First-principles data

We ran r²SCAN on Al1 N1 O1 Zn1 (Pmc21) and found that its mean atomic volume is 11.0 Å3/atom.
When I8 La6 Pd1 (R-3) is calculated with r2SCAN+rVV10, the mean atomic volume is 38.1 Å3/atom.
We ran r2SCAN+U on As7 Cl1 Cu3 Li1 O32 Sr8 (P1) and found that its mean atomic volume is 15.5 Å3/atom.
We ran r2SCAN+rVV10 on BaSb2Te4 (Pnma) and found that its mean atomic volume is 35.4 Å3/atom.
We ran r²SCAN on Ni3 Pt4 (R3) and found that its mean atomic volume is 13.6 Å3/atom.
We ran r2SCAN0 on BaZn7Pd8F48 (P-1) and found that its mean atomic volume is 12.6 Å3/atom.
When NiCuZnGa (F-43m) is calculated with r²SCAN, the mean atomic volume is 12.2 Å3/atom.
We ran r²SCAN on B2 Ge1 Os4 Re1 Ta2 (P4/mbm) and found that its mean atomic volume is 13.1 Å3/atom.
We ran GGA-PBEsol on Al16 La47 Ru1 (I4/mmm) and found that its mean atomic volume is 28.9 Å3/atom.
We ran r2SCAN+rVV10 on Ga2Te5 (digallium pentatelluride) (I4/m) and found that its mean atomic volume is 31.4 Å3/atom.
We ran r²SCAN on Mg2 O4 Pt1 (Imma) and found that its mean atomic volume is 11.0 Å3/atom.
We ran r2SCAN+rVV10 on Ba3 Pd2 Te1 (Pmmn) and found that its mean atomic volume is 34.9 Å3/atom.
We ran r²SCAN on LuMgAlSiO6 (Pc) and found that its mean atomic volume is 9.1 Å3/atom.
We ran r²SCAN on Ge2 Te1 Th1 Y2 (Pmmn) and found that its mean atomic volume is 25.9 Å3/atom.
We ran r²SCAN on Au4 Ba1 Rb2 (R-3m) and found that its mean atomic volume is 38.9 Å3/atom.
When Bi1 Mg2 O6 V1 (Pnma) is calculated with r²SCAN, the mean atomic volume is 13.2 Å3/atom.